When Fe-B-Ta amorphous alloy (27 at.% B and 6 at.% Ta, balance Fe) is calculated with r²SCAN (remark: a learned potential made the glass; the density missed its lab check), the modulus of elasticity in tension is 159.604 GPa, the mean coordination by solid-angle shells is 12.070 and the mean bond length by solid-angle shells is 2.459 Å.